bcc Mo Σ3 (112)[11̄0] coherent twin boundary with Sc at the boundary, substituting for Mo, 1.37 solute atoms per nm² | r2SCAN (remark: the solute's site lies off the boundary plane) | nearest-neighbor Sc-Mo distance (shortest) 2.79 Å | QTAIM (Bader) atomic charge of the Sc solute 1.39 e | increase in normal expansion over the pure, solute-free grain boundary 0.03 Å